Simulation summary

We ran r2SCAN on Cr4ZnAgS8 in F-43m, no. 216 and found that its E_f is -0.9 eV atom⁻¹.